Simulation summary

## Y6SbO12 [R-3]
DFT (r2SCAN) results
square root of the c-axis mean-square displacement (MSD) of Y at 298 K: 0.068 Å
Y RMS displacement ⊥ c at 298 K: 0.075 Å
square root of the c-axis mean-square displacement (MSD) of Sb at 298 K: 0.056 Å
Sb RMS displacement ⊥ c at 298 K: 0.057 Å
square root of the c-axis mean-square displacement (MSD) of O at 298 K: 0.080 Å
O RMS displacement ⊥ c at 298 K: 0.082 Å